Simulation summary

Crystal; Symmetry; Functional; Remark; E − E(P2/m) [meV/atom]
Fe3Mn; P4/mmm, tetragonal; WC; doubtful: it includes the strain energy of another functional's geometry; -6.58
Fe3Pt; P4/mmm; DFT-HSE06; doubtful: it includes the strain energy of another functional's geometry; 0.82